Computed values

Task: estimate the PBEsol result for Ca2Zn5O7 [R3m].
Answer: effective mass of electrons 0.23 m_0

Q: What does N12 give for CsRbPdCl4 [Pmmm] (remark: doubtful)?
A: The effective mass of electrons is 1.68 m_0.

Task: estimate the PBEsol result for MgHgZn2S4 [I-42m].
Answer: effective mass of electrons 0.17 m_0

Q: What does rVV10 give for Li2AlGaS3Se [P1]?
A: The effective mass of electrons is 0.34 m_0.

Q: What does GLLB-SC give for B3PAsSb [Cm]?
A: The effective mass of electrons is 0.30 m_0.

Task: estimate the r2SCAN result for Sc2CF2 [P-3m1].
Answer: effective mass of electrons 0.65 m_0

Q: What does OFR2 give for Ti2N2O [I4/mmm] (remark: doubtful)?
A: The effective mass of electrons is 0.28 m_0.

Task: estimate the PBEsol result for BeZn3Te2S2 [C2].
Answer: effective mass of electrons 0.16 m_0

Task: estimate the mBEEF result for YAlWO6 [P312].
Answer: effective mass of electrons 1.27 m_0

Task: estimate the r2SCAN result for Ba2CdO3 [Immm] (remark: doubtful).
Answer: effective mass of electrons 0.61 m_0

Task: estimate the WC result for Al3PAs2 [I-4m2] (remark: doubtful).
Answer: effective mass of electrons 0.32 m_0

Q: What does HLE17 give for AgGa2AsSe2 [I-4m2]?
A: The effective mass of electrons is 0.08 m_0.

Q: What does MS2 give for K3La3S3TeSe2 [Cm] (remark: doubtful)?
A: The effective mass of electrons is 0.69 m_0.

Task: estimate the rMS-RPBEl result for Na2SnF6 [P-31m].
Answer: effective mass of electrons 0.75 m_0

Task: estimate the PBEsol result for Be2Zn3S4Te [R3m].
Answer: effective mass of electrons 0.21 m_0

Q: What does r2SCAN give for InAl3P2Sb2 [P-4m2]?
A: The effective mass of electrons is 0.33 m_0.

Task: estimate the HSE06 result for HfZr2SnO8 [P-42m].
Answer: effective mass of electrons 1.04 m_0

Q: What does r2SCAN give for YAgS2 [P3m1]?
A: The effective mass of electrons is 0.93 m_0.

Task: estimate the r2SCAN result for RbKSe6At2 [R3].
Answer: effective mass of electrons 0.62 m_0

Task: estimate the WC result for CsCdP [P-6m2] (remark: doubtful: the gap is so narrow that the bands may be inverted).
Answer: effective mass of electrons 0.05 m_0

Q: What does OFR2 give for Cd2HgZnSe4 [Pmm2]?
A: The effective mass of electrons is 0.05 m_0.

Task: estimate the HISS result for Mg2PbSiSb4 [I-4].
Answer: effective mass of electrons 0.28 m_0

Task: estimate the r2SCAN result for K2AgPO4 [I-42m].
Answer: effective mass of electrons 0.49 m_0

Q: What does PBEsol give for Li2RhO2F [P-3m1]?
A: The effective mass of electrons is 1.31 m_0.

Q: What does optPBE-vdW give for AgZn2GaTe4 [I-42m]?
A: The effective mass of electrons is 0.05 m_0.

Q: What does PBEsol+U give for BaSr2CoSi2O8 [P-3m1]?
A: The effective mass of electrons is 2.06 m_0.

Q: What does HSE06 give for LiInSe2 [P-4m2]?
A: The effective mass of electrons is 0.19 m_0.

Task: estimate the r2SCAN result for SrMnF6 [R-3m] (remark: doubtful).
Answer: effective mass of electrons 2.24 m_0

Q: What does LDA give for BAl3P3As [Pm] (remark: doubtful)?
A: The effective mass of electrons is 0.32 m_0.

Task: estimate the LDA result for Cu2ZnSiSSe3 [Cm].
Answer: effective mass of electrons 0.10 m_0

Task: estimate the PBEsol+U+D4 result for CaCu2SiTe4 [I-42m].
Answer: effective mass of electrons 0.46 m_0

Q: What does LDA+U give for ZnAlBTe4 [I-4]?
A: The effective mass of electrons is 0.41 m_0.